r2SCAN+U predicts that MoBO3 (R-3c) has a maximum spin polarization of the current over all directions of 0.0 %, a maximum altermagnetic spin splitting of 0.00 eV, a mean altermagnetic band splitting of 0.000 eV and an energy by which the lowest altermagnetic ordering is favored over its best non-AM competitor of -3.8 meV per magnetic atom.